| Compound | Case | Functional | Remark | Sublimation entropy at 298 K and 1 bar [J/(mol K)] |
|---|---|---|---|---|
| Mn(C9H9S)(CO)3 crystal | molecular crystal, space group P21/m, 2 formula units per primitive cell | rev-vdW-DF2 | this method missed its lab check on differences between like compounds; probably too high, as the crystal has no thermal expansion or disorder | 224 |
| solid Os(C5H4Br)(C5H5) (C5H4Br has SMILES Brc1ccc[cH-]1) | molecular crystal, space group P21/m, 2 formula units per primitive cell, hypothetical packing copied from the Ru analogue | rev-vdW-DF2 | this method missed its lab check on differences between like compounds; probably too high, as the crystal has no thermal expansion or disorder | 206 |
| solid Bi(C3HF6O)3(py)2 (C3HF6O has SMILES [O-]C(C(F)(F)F)C(F)(F)F) | molecular crystal, space group P32, 3 formula units per primitive cell | rev-vdW-DF2 | this method missed its lab check on differences between like compounds; probably too high, as the crystal has no thermal expansion or disorder; a very soft mode may overstate the entropy and pressure | 297 |
| the sublimation 1/2 In2(dmae)2(Me)4(s) → InC6H16NO(g) | molecular crystal, space group Pna21 | rev-vdW-DF2 | this method missed its lab check on differences between like compounds; probably too high, as the crystal has no thermal expansion or disorder | 214 |